{"compound": "unmodified gold (111)", "system": "ordered monolayer of the phosphonic acid C8H19O3P (R-PO(OH)2 → RPO3H* + ½ H2, R = octyl), areal density 3.92 nm⁻², 2-molecule supercell", "method": "optB88-vdW on rev-vdW-DF2 geometries", "remark": "not checked against measurements; noisy by about 0.05 eV; without the herringbone reconstruction", "work function of the surface without the monolayer [eV]": 5.51}
{"compound": "unmodified molybdenum (110)", "system": "ordered monolayer of the carboxylic acid C13H23F3O2 (R-COOH → RCOO* + ½ H2, R = 12,12,12-trifluorododecyl), areal density 3.58 nm⁻², 1-molecule supercell", "method": "optB88-vdW on rev-vdW-DF2 geometries", "remark": "not checked against measurements; noisy by about 0.05 eV", "work function of the surface without the monolayer [eV]": 4.85}
{"compound": "bare Ru(0001)", "system": "ordered monolayer of the carboxylic acid C3H6O2 (R-COOH → RCOO* + ½ H2, R = ethyl), 3.97 molecules per nm², 1 per cell", "method": "optB88-vdW on rev-vdW-DF2 geometries", "remark": "not checked against measurements; noisy by about 0.05 eV", "work function of the surface without the monolayer [eV]": 5.32}
{"compound": "unmodified copper (111)", "system": "ordered monolayer of the phosphonic acid C18H39O3P (R-PO(OH)2 → RPO3* + H2, R = octadecyl), areal density 5.21 nm⁻², 2-molecule supercell", "method": "BEEF-vdW on rev-vdW-DF2 geometries", "remark": "not checked against measurements", "work function of the surface without the monolayer [eV]": 4.99}
{"compound": "unmodified cobalt (0001)", "system": "ordered monolayer of the phosphonic acid C8H19O3P (R-PO(OH)2 → RPO3* + H2, R = octyl), areal density 3.17 nm⁻², 1-molecule supercell", "method": "optB88-vdW on rev-vdW-DF2 geometries", "remark": "not checked against measurements; noisy by about 0.05 eV", "work function of the surface without the monolayer [eV]": 5.23}
{"compound": "unmodified iridium (111)", "system": "ordered monolayer of the thiol C4H10S (R-SH → RS* + ½ H2, R = butyl), areal density 4.49 nm⁻², 2-molecule supercell", "method": "r2SCAN+rVV10 on rev-vdW-DF2 geometries", "remark": "not checked against measurements", "work function of the surface without the monolayer [eV]": 5.64}
{"compound": "bare TiN(100)", "system": "ordered monolayer of the alkyne C6H10 (R-C≡CH → RCC* + ½ H2, R = butyl), 3.74 molecules per nm², 1 per cell", "method": "optB88-vdW on rev-vdW-DF2 geometries", "remark": "not checked against measurements; noisy by about 0.05 eV", "work function of the surface without the monolayer [eV]": 3.20}
{"compound": "unmodified silver (111)", "system": "ordered monolayer of the thiol C10H5F17S (R-SH → RS* + ½ H2, R = 1H,1H,2H,2H-perfluorodecyl), areal density 3.47 nm⁻², 1-molecule supercell", "method": "BEEF-vdW on rev-vdW-DF2 geometries", "remark": "not checked against measurements", "work function of the surface without the monolayer [eV]": 4.63}
{"compound": "unmodified platinum (111)", "system": "ordered monolayer of the thiol C18H38S (R-SH → RS* + ½ H2, R = octadecyl), areal density 4.28 nm⁻², 2-molecule supercell", "method": "optB88-vdW on rev-vdW-DF2 geometries", "remark": "not checked against measurements; noisy by about 0.05 eV", "work function of the surface without the monolayer [eV]": 6.00}
{"compound": "unmodified tantalum (110)", "system": "ordered monolayer of the carboxylic acid C19H38O2 (R-COOH → RCOO* + ½ H2, R = octadecyl), areal density 3.72 nm⁻², 2-molecule supercell", "method": "rev-vdW-DF2", "remark": "not checked against measurements", "work function of the surface without the monolayer [eV]": 5.01}
{"compound": "unmodified tungsten (110)", "system": "ordered monolayer of the alkyne C20H38 (R-C≡CH → RCC* + ½ H2, R = octadecyl), areal density 4.72 nm⁻², 1-molecule supercell", "method": "optB88-vdW on rev-vdW-DF2 geometries", "remark": "not checked against measurements; noisy by about 0.05 eV", "work function of the surface without the monolayer [eV]": 5.07}